Simulation summary

compound	symmetry	system	method	remark	substitutional energy [eV]
triclinic magnesium tetraphosphide (MgP4)	P-1	substitutional lead on the phosphorus site (4-fold site), 1 out of 24	DFT-LDA	doubtful: it includes the strain energy of another functional's geometry	1.97
HfZrS3Te	P-3m1	Br substituting for S (site 3 of 3), 1 in 18	rVV10	-	0.27
Sc3Pd2	R-3	W substituting for Sc (10-fold site), 1 in 18	r²SCAN+SOC	-	2.76
orthorhombic InGaNAs	Pmc2_1	substitutional silicon on the nitrogen site, 1 out of 8	HSE06 hybrid DFT	doubtful: it includes the strain energy of another functional's geometry	1.88